scission of chemisorbed SiHN(CH₃)₂ into adsorbed N(CH₃)₂ and adsorbed SiH on CsCl-type RuSi(110) with Ru/Si termination
functional: rev-vdW-DF2
TS N···Si distance (bond cleavage): 3.23 angstrom
TS imaginary mode frequency with a frozen slab (absolute value): 32 cm^-1
q_ads(TS), net Bader charge: -0.27 e
zero-point energy correction to the forward activation energy: -0.07 eV